Calculated properties

formula, system, method, remark, ionization energy [eV]
Hf2SnS6, two-dimensional (2D) nanosheet, rev-vdW-DF2, -, 6.68
WSSe, "two-dimensional (2D) nanosheet, biaxially strained in plane by +1%", HSE06, doubtful, 6.21
ordered Bi2S1.5Te1.5, two-dimensional (2D) nanosheet, PBEsol, -, 5.47
lead monoxide, two-dimensional (2D) nanosheet, PBE, -, 4.48
SnPtSe4, "two-dimensional (2D) nanosheet, biaxially strained in plane by +1.5%", PBEsol, -, 5.63
Sn2STe, sheet, HSE06@PBE, -, 4.18
ZrSn3S8, two-dimensional (2D) nanosheet, PBE, -, 6.69
molybdenum(IV) sulfide, two-dimensional (2D) nanosheet, PW91, -, 5.99